{"compound": "Bi4S3SeTe2", "space_group": "R3m", "method": "r2SCAN+D3(BJ)", "crystallographic density Dx [g/cm^3]": 7.189, "⟨dNN⟩ [Å]": 2.894, "unit-cell edge length a [Å]": 4.162, "lattice constant c [Å]": 58.49, "average first-shell bond length around the Bi site [Å]": 2.943}